Computed values

[DFT-PBEsol] orthorhombic SnSi2Ge in Fmm2, #42: volume = 25.3 Å³/atom